Simulation summary

## hexagonal Rb3Na (space group P63/mmc)
r2SCAN+rVV10 results
ρ: 1.55 g/cm^3
energy relative to competing phases: 21 meV atom⁻¹
atomisation energy per atom: 0.89 eV per atom
density of states at the Fermi level: 0.76 per eV per atom

## YPt2Sn (space group P63/mmc)
r2SCAN results
ρ: 12.30 g/cm^3
energy relative to competing phases: -32 meV atom⁻¹
atomisation energy per atom: 5.77 eV per atom
density of states at the Fermi level: 0.44 per eV per atom

## rhombohedral LaGdO2 (space group R-3m)
r2SCAN results
ρ: 8.55 g/cm^3
energy relative to competing phases: 32 meV atom⁻¹
atomisation energy per atom: 6.47 eV per atom
density of states at the Fermi level: 0.29 per eV per atom

## rhombohedral Sr2NiGa (space group R3m)
r2SCAN results
ρ: 3.95 g/cm^3
energy relative to competing phases: 18 meV atom⁻¹
atomisation energy per atom: 3.06 eV per atom
density of states at the Fermi level: 0.88 per eV per atom

## orthorhombic CuPd(CN)4 (space group Cmcm)
r2SCAN+rVV10 results
ρ: 2.84 g/cm^3
energy relative to competing phases: 457 meV atom⁻¹
atomisation energy per atom: 5.45 eV per atom

## BaZn2O3 (space group Cmc21)
r2SCAN+rVV10 results
ρ: 5.93 g/cm^3
energy relative to competing phases: 6 meV atom⁻¹
atomisation energy per atom: 4.42 eV per atom

## monoclinic CdZr(AsO4)2 (space group C2/m)
r2SCAN results
ρ: 4.75 g/cm^3
energy relative to competing phases: 33 meV atom⁻¹
atomisation energy per atom: 4.89 eV per atom

## NaZn(SO4)F (space group C2/c)
r2SCAN+U results
ρ: 3.65 g/cm^3
energy relative to competing phases: -10 meV atom⁻¹

## monoclinic Fe8Co2Ga (space group C2/m)
r2SCAN results
ρ: 8.15 g/cm^3
energy relative to competing phases: 45 meV atom⁻¹
atomisation energy per atom: 4.60 eV per atom
density of states at the Fermi level: 0.45 per eV per atom

## 4H-barium manganese trioxide
r2SCAN results
ρ: 6.31 g/cm^3
energy relative to competing phases: 13 meV atom⁻¹
atomisation energy per atom: 5.36 eV per atom
observed: BaMnO3 (β, hexagonal, P63/mmc): density = 6.11 g/cm³ (X-ray density)

## Pb2SnO6 (space group C2/c)
r2SCAN results
ρ: 8.87 g/cm^3
energy relative to competing phases: 129 meV atom⁻¹
atomisation energy per atom: 4.02 eV per atom

## monoclinic La2CuTe4 (space group P21)
r2SCAN+rVV10 results
ρ: 6.69 g/cm^3
energy relative to competing phases: 39 meV atom⁻¹
atomisation energy per atom: 4.60 eV per atom
density of states at the Fermi level: 0.07 per eV per atom
observed: Cu0.5LaTe2 (alloy, orthorhombic, Pbcm): density = 6.84 g/cm³ (X-ray density)

## orthorhombic Y2MoO6 (space group P212121)
r2SCAN+U results
ρ: 5.30 g/cm^3
energy relative to competing phases: 34 meV atom⁻¹

## Zn4TeSe3 (space group I-42m)
r2SCAN+rVV10 results
ρ: 5.46 g/cm^3
energy relative to competing phases: 14 meV atom⁻¹
atomisation energy per atom: 2.89 eV per atom

## 4H-elemental silver (space group P63/mmc)
r2SCAN results
ρ: 10.35 g/cm^3
energy relative to competing phases: 3 meV atom⁻¹
atomisation energy per atom: 2.87 eV per atom
density of states at the Fermi level: 0.26 per eV per atom
observed: Ag (Fm-3m): cohesive energy = 284 kJ/mol (heat of sublimation); Ag (cubic close-packed, Fm-3m): density = 10.5 g/cm³

## trigonal K2Pb2Ge2O7 (space group P-3)
r2SCAN results
ρ: 5.41 g/cm^3
energy relative to competing phases: -40 meV atom⁻¹
atomisation energy per atom: 4.42 eV per atom